First-principles data

At the r2SCAN+D3(BJ) level, a freestanding sheet of SiSbTe3 in R-3 (4-layer) shows a cleavage energy of 0.3 J/m^2.

At the r2SCAN+rVV10 level, a sheet of TaMoSe3Te in Cm (2 layers) shows a cleavage energy of 0.4 J/m^2.